Computed values

PBE run on TaNbN2 [P3m1] finished: volume = 10.8 Å³ per atom